Simulation summary

formula & space group & case & method & remark & result \\
\hline
AgMo3 & Pm-3m & - & EAM (force field) & - & isotropic aggregate VP 4.811 km/s; polycrystalline transverse sound velocity 2.252 km/s; Debye temperature from elastic constants 290.6 K \\
HfZrGe2O8 & P2 & +1% biaxial strain in the (100) plane & GW (G0W0@PBE) & - & calculated bandgap energy 5.5 eV \\
Sc3In2N5 & R-3m & - & PET-OMAD-S (machine-learned potential) & without LO-TO splitting & maximum zone-center phonon frequency (no LO-TO splitting) 630 cm^-1 \\
SnReS4 & P3m1 & - & vdW-DF2 & - & total magnetic moment per atom 0.1 μ_B/atom \\
TeMoO6 & P4mm & - & DFT-PBEsol & - & elastic tensor component C44 63.78 GPa; VRH Poisson's ratio 0.247; isotropic aggregate VP 8.207 km/s; polycrystalline transverse sound velocity 4.756 km/s; Debye temperature from elastic constants 657.3 K \\
Mn2CuAuIn8 & P422 & - & DFT-PBE & - & total magnetic moment per atom 0.0 μ_B/atom \\
MnP-type PtSi & - & - & revPBE & - & N(E) within ~0.2 eV of EF 0.232 states/eV per atom \\
HfGeO4 & I4_1md & - & SevenNet-l3i5 (machine-learned potential) & - & lowest optical phonon frequency at Γ (imaginary shown as negative) 88.79 cm^-1 \\
TaNbMoP3 & P3m1 & - & DFT-PBE & - & N(E) within ~0.2 eV of EF 0.382 states/eV per atom \\
ordered Sc0.5In0.5N & P3m1 & -3% biaxial strain in the (0001) plane, other dimensions held & revPBE+D3(BJ)-ATM & - & εs 12 \\
PbSn3O4 & Cm & at 1 GPa & GLLB-SC & doubtful & direction-averaged hole mass mh (harmonic mean) 1.870 m₀ \\
Mo2SSe2Te & P3m1 & -2.25% uniaxial strain along [0001] & PBE+D3(BJ) & - & calculated direct gap Eg,dir 0.808 eV \\
InGaAs2 & P3m1 & - & revTPSS & - & mean atomic volume 26 Å3/atom \\
SiO2 & I4_1/amd & - & rigid-ion Morse (force field) & doubtful: it relaxed to a cell whose proportions differ from the given one's by over 8% & total-energy difference E − E_C2 65.36 meV atom⁻¹ \\
Nb2MoVO8 & Cmm2 & - & PET-OMat-S (machine-learned potential) & not the ground state; doubtful: it relaxed to a cell whose proportions differ from the given one's by over 8% & bulk modulus B 195 GPa \\
Ni8GeSi3 & Imm2 & at 2 GPa & GFN1-xTB (tight binding) & - & mean atomic volume 12 Å3/atom \\